DFT results

Crystal  Symmetry  System  Theory  Vacuum work function [eV]
Ba₂PtCuZn₆ (112̄0) surface  R3̄m, rhombohedral  film thickness 9.9 Å  DFT-HSE06  3.28
Nb₃Mo₂Ru  -  (010) surface slab, ≈14-Å-thick layer, film plane {110} in the underlying cubic frame  DFT (LDA)  4.63
Pt4Ni5  I4/mmm  (100) surface, 7.8 Å film  DFT-r2SCAN  4.66
Ti2Fe  I4/mmm  (110) surface, 10.4 Å film  HSE12  4.22